Computed values

At the r2SCAN+rVV10 level, a (111)-oriented surface of yttrium bismuth telluride (YBiTe) (space group P4/nmm) shows a surface energy σ of 0.62 J m-2.

At the HSE level, ZnGaAlGeAs4 (space group I-4) shows a calculated E_g of 1.23 eV.

According to r2SCAN+U, manganese niobium oxide (Mn3Nb6O11) (space group P-3m1) (remark: the magnetic order is undecided) has a net magnetization of 0.00 μB per atom.

At the r²SCAN level, cesium lithium copper selenide (Cs2LiCu5Se6) (space group Pmn21) shows a crystal density of 5.45 g/cm^3, an energy relative to competing phases of 20 meV per atom, a cohesive energy per atom of 3.33 eV atom⁻¹ and an electronic DOS g(E_F) of 0.68 per eV per atom.

At the r2SCAN+rVV10 level, Be2GeSe4 (space group I-4) shows an incompressibility of 59 GPa.

According to r²SCAN, AlNbO4 (space group I41md) has an E_form of -3.03 eV atom⁻¹.

According to r2SCAN+rVV10, calcium lead sulfide (Ca2PbS3) (space group Cmcm) has a larger of the average electron and hole effective masses of 0.28 m_0.

At the r2SCAN+U level, potassium copper oxide (K4Cu2O3) (space group C2/c) shows a V/N of 20.4 A^3/atom.

At the r2SCAN+rVV10 level, NaMoIO6 (space group P21212) shows an elastic shear modulus of 24 GPa and a Young modulus of 62 GPa.

According to GGA-PBEsol, ZnGa2GeP4 (space group I-42m) (temperature: 300) has a c-axis lattice thermal conductivity at 300 K (BTE, PBEsol) of 55.41 W m⁻¹ K⁻¹.

According to HSE06+D3, ordered Cd0.5Zn0.5Cl2 (space group P-42m) has a calculated E_g of 4.86 eV.

In experiments on Fe2O3 (maghemite (γ)), the saturation magnetisation is 0.5 T. In experiments on Fe2O3 (α, R-3c), the ordered moment is 4.9 μB (for Fe). At the r2SCAN+U level, Fe2O3 (space group Imm2) shows a max. atomic moment of 3.62 μ_B, a saturation magnetic polarisation J_s of 0.00 T and a magnetic energy difference ΔE = E_other − E_FM (lowest-energy other order) of -349 meV per magnetic atom.